(201) AlMnBiO5 surface (Pbam, orthorhombic)
functional: r²SCAN+U
surface energy γ: 1.04 J/m^2